First-principles data

r2SCAN+rVV10 run on a shorted capacitor of wurtzite Al0.67Sc0.33N (0001) between Al(111) electrodes, 8 cation planes thick, ordered alloy with zigzag chains of the rarer cation, fcc Al strained to fit the film, abrupt single-domain model, with 1/3 O added for each outermost cation at its top interface, polarized away from the top interface, at the interface that the polarization points away from (remark: not checked against measurements; an electrode reconstructed) finished: d_int (last cation plane of the film to first plane of the electrode) = 3.08 angstrom, intralayer buckling of the electrode's 1st layer = 1.30 angstrom, Bader charge per unit area of the electrode half nearer the interface = 11.05 e/nm², average net Bader charge of the outermost N in the film = -2.23 e, average net Bader charge of the outermost O in the film = -1.76 e, greatest out-of-plane protrusion of the film's N atoms past its interfacial cation layer = 0.67 angstrom
DFT (r2SCAN) run on polar orthorhombic (Pca21) Hf0.5Zr0.5O2 with Ti on 6.25% of the cation sites, (111) film at -1% biaxial strain, one quasi-random Hf15Zr15Ti2O64 cell, uniform polarization reversal through the tetragonal structure (remark: not checked against measurements) finished: transition-state energy for polarization switching, relative to the initial polar state = 53.5 meV per formula unit, energy of the switched state referenced to the as-built state, dopants staying on the same sites = 0.9 meV per formula unit, Ps along c (ΔP/2) = 53.5 μC cm⁻²
hybrid DFT (HSE06) run on interstitial H near the interface of Si3N4 on Si(111), 3.3 Å into the amorphous Si3N4 from interface 1, bonded to 1 N at charge +1, bonded to 1 Si at charge -1 (remark: one site in one model; one charge is only metastable; this method missed its lab check) finished: (+1/-1) charge transition level above the Si VBM = 1.25 eV, CTL (+1/-1) depth below the Si CBM = -0.12 eV, (+1/-1) charge transition level above the VBM of amorphous Si3N4 = 2.72 eV, EC − Et (+1/-1, a-Si3N4) = 1.72 eV
DFT-PBEsol run on pseudomorphic Pd on monolayer MoS2 (remark: the same calculation in r2SCAN+rVV10 missed its lab check on wetting) finished: differential formation energy per atom of monolayer 1, unstrained bulk metal reference (wetting if negative) = 1.19 eV, layer 2 addition energy per atom, relative to the equilibrium bulk metal = 0.53 eV, layer 3 addition energy per atom, relative to the equilibrium bulk metal = 0.25 eV, difference in surface energy between the 1 ML-covered and clean substrate, film atoms referenced to the bulk metal = 2.23 J/m², Eb per atom at 1 ML vs. free atoms (positive = bound) = 3.26 eV
DFT-PBEsol run on germanium (100)-(2×1) surface with one OH group and one hydrogen atom per dimer and the groups lined up on one side of the row, band of the torsion of OH bonded to Ge (2 modes per cell), 1.3 nm² surface cell (remark: not checked against measurements) finished: per-cell infrared absorption intensity for light polarized normal to the surface = 10 km/mol
PBEsol + harmonic transition-state theory on rescaled r2SCAN geometries and vibrations run on Ag (Fm-3m), migration of the F interstitial (remark: not checked against measurements; most of the impurity would be trapped at vacancies, so a measured diffusivity would be lower) finished: base-10 logarithm of the diffusivity D (m²/s) at 100 °C = -10.7, base-10 logarithm of the diffusivity D (m²/s) at 400 °C = -8.8, base-10 logarithm of the diffusivity D (m²/s) at 800 °C = -7.9, apparent activation energy of the diffusion coefficient at 400 °C = 0.32 eV, log10 D0 (D0 in m²/s, T = 400 °C) = -6.4
ωB97M-V//ωB97X-D3(BJ) run on gaseous Ge(NHMe)(NEtMe), name: (ethylmethylamido)(methylamido)germanium (remark: not checked against measurements; the ion is at best metastable) finished: adiabatic EA = -0.20 eV, vertical electron detachment energy of the anion = 0.32 eV
ωB97M-V//r2SCAN+rVV10 run on chlorine-passivated silicon (001) 2×1 surface at −1.5% strain parallel to the surface, reaction SiH4(g) + Cl* → H* + SiH3Cl(g) (exchange with a surface group; the two bonds swap partners) at a surface Si atom, 2.29 nm² supercell (remark: not checked against measurements; includes a rearrangement after desorption) finished: overall reaction barrier, maximum energy rise from any state to a subsequent state, including product desorption = 1.71 eV
harmonic transition-state theory on RPBE//rev-vdW-DF2 run on C2H2* dissociation to 2 CH* on Rh(111) pre-covered with 4.0 C atoms/nm², supercell area of 1.01 nm² (remark: the barrier may be far too high, as the top wasn't joined to the reactant; any barrier to entering the layer is left out; no saddle, as the path falls straight to the products) finished: log10(reaction probability per collision from the gas) at 300 °C, site blocking by the layer ignored = 0.0
r2SCAN with a full core hole run on a-InGaZnO4, O atom (neighbours Zn at 1.92 Å (which has 4 O), In at 2.00 Å (4 O), In at 2.07 Å (6 O)), defect-free quenched configuration #8, spectral broadening 1 eV, measured ZnO peak used as the energy calibration standard (remark: such values missed their lab check; a learned potential made the glass) finished: O K-edge onset energy (σ = 0.25 Mb) = 531.39 eV, spectral centroid Ec of the oxygen K-edge absorption in the range 528 to 548 eV = 538.59 eV, O K-edge XAS peak position (1st of 4 peaks) = 533.5 eV, energy of the 2nd of 4 maxima in the oxygen K-edge X-ray absorption spectrum = 537.5 eV, energy position of peak 3 of 4 in the O K-edge absorption spectrum = 540.2 eV, position of the 4th of 4 absorption peaks at the O K edge = 544.9 eV
HSE06 (relaxed in HSE06) run on interstitial O in amorphous Ga2O3, at a site where it rests at charge 0 as a peroxide ion, with O bonded to Ga at 1.88 Å, Ga at 2.15 Å, and O bonded to Ga at 1.98 Å, Ga at 2.08 Å (remark: a learned potential made the glass; not checked against measurements, and a related check on crystals missed; one site in one model) finished: (0/-) acceptor level below the conduction band = 1.54 eV, (-/2-) double acceptor level below the conduction band = 2.02 eV, (0/2-) transition level above the valence band = 1.72 eV, (0/-) acceptor level above the valence band = 1.97 eV, (-/2-) double acceptor level above the valence band = 1.48 eV
RPBE//r2SCAN+rVV10 run on Si0.5Ge0.5 (100) (2x1, H termination, 1 H/dimer atom), reaction Si-H* + Hf(NEtMe)4 → Si-Hf(NEtMe)3* + HNEtMe (ligand exchange on a hydrogen-ended surface), 1.22 nm² supercell (remark: not checked against measurements; a lower path may exist; one random arrangement of the alloy) finished: Ea from the adsorbed state = 0.72 eV, transition-state energy relative to the separated reactants = 1.31 eV, activation energy of the reverse reaction starting from the adsorbed products = -0.37 eV, overall reaction barrier, maximum energy rise from any state to a subsequent state, including product desorption = 1.68 eV